AlMe2Cl adsorbed on GaN(0001), with three Cl for every four top Ga atoms, molecular adsorbate, areal density 0.95 nm⁻² / r2SCAN+rVV10 (remark: the slab has an unscreened polarization field; at best metastable, as a reacted form is lower in r2SCAN+rVV10; a bond of the surface opens) / shortest bond length between an Al atom of the adsorbate and an Cl atom of the surface 2.30 angstrom / shortest bond length between an C atom of the adsorbate and an Ga atom of the surface 2.00 angstrom / largest change in Al-C bond length on adsorption 0.254 angstrom / largest change in Al-Cl bond length on adsorption -0.010 angstrom
AlCl₃ adsorbed on Cl-terminated Ge(111), with one Cl on each top Ge atom, molecular adsorbate, areal density 0.80 nm⁻² / r2SCAN+rVV10 / shortest bond length between an Al atom of the adsorbate and an Cl atom of the surface 2.68 angstrom / largest change in Al-Cl bond length on adsorption 0.017 angstrom
AlCl3 adsorbed on Si0.5Ge0.5(100)-(2×1), with one Cl on each dimer atom, coverage 0.82 per nm², intact / r2SCAN+rVV10 (remark: one random arrangement of the alloy) / shortest bond length between an Al atom of the adsorbate and an Cl atom of the surface 2.36 angstrom / largest change in Al-Cl bond length on adsorption 0.052 angstrom